wurtzite gallium(III) antimonide was studied in LDA, where its lowest optical phonon at the zone centre (negative if imaginary) equals 38.28 cm⁻¹.
Within MACE-MPA-0 (machine-learned potential), CsSnI2Br perovskite in P4/mmm is found to have a lowest optical phonon at the zone centre (negative if imaginary) of -56.74 cm⁻¹.
titanium(IV) oxide-II in Pbcn, No. 60 (+1.6% axial strain in the [001] direction) was studied in Buckingham (force field), where its lowest optical phonon at the zone centre (negative if imaginary) equals 228.9 cm⁻¹.
IrSe2 in P-3m1 was studied in rev-vdW-DF2, where its lowest optical phonon at the zone centre (negative if imaginary) equals 149.7 cm⁻¹.
tellurium-I (+3.6% axial strain in the [0001] direction) was studied in r²SCAN+rVV10, where its lowest optical phonon at the zone centre (negative if imaginary) equals 83.69 cm⁻¹.
Within LDA, Na2HCl in R-3m is found to have a lowest optical phonon at the zone centre (negative if imaginary) of 140.5 cm⁻¹.
Within PBE+D3(BJ), 2H-tungsten(IV) selenide in P6_3/mmc, No. 194 (pressure: 2 GPa) is found to have a lowest optical phonon at the zone centre (negative if imaginary) of 31.79 cm⁻¹ and a mean electronic relative permittivity of 13.63.
Al2BiLaO6 in P4/mmm, No. 123 was studied in MACE-MPA-0 (machine-learned potential), where its lowest optical phonon at the zone centre (negative if imaginary) equals -131.8 cm⁻¹.
Ni2YSi2 in I4/mmm, No. 139 was studied in PBEsol, where its lowest optical phonon at the zone centre (negative if imaginary) equals 139.6 cm⁻¹.
Within LDA, wurtzite zinc monosulfide in P6_3mc, No. 186 (+1.6% axial strain in the [11-20] direction) is found to have a lowest optical phonon at the zone centre (negative if imaginary) of 61.60 cm⁻¹.
Within LDA, Al2NP in P3m1 (-1% biaxial strain in the (0001) plane) is found to have a lowest optical phonon at the zone centre (negative if imaginary) of 150.6 cm⁻¹.
A 2D sheet of hafnium(IV) telluride (in-plane εxx = εyy = +2%) was studied in PW91, where its lowest optical phonon at the zone centre (negative if imaginary) equals 80.63 cm⁻¹.
Within LDA, a 2D sheet of ScInSTe2 is found to have a lowest optical phonon at the zone centre (negative if imaginary) of 23.34 cm⁻¹.
Within MACE-MPA-0 (machine-learned potential), BaSrFeBiSe6 in F-43m is found to have a lowest optical phonon at the zone centre (negative if imaginary) of -78.92 cm⁻¹.
GeSiO4 in Cmmm was studied in PBEsol, where its lowest optical phonon at the zone centre (negative if imaginary) equals 181.6 cm⁻¹, its mean electronic relative permittivity equals 3.886 and its long-wavelength refractive index (mean over directions) equals 1.971.
Ru6MoW in P-6m2, No. 187 was studied in PBEsol, where its lowest optical phonon at the zone centre (negative if imaginary) equals 112.0 cm⁻¹.